With DFT-PBE, we obtain for orthorhombic Ru₃Ni₃P₄ (space group Pmm2) (+0.8% strain applied along the [001] axis) a cell volume per atom of 13 Å3/atom.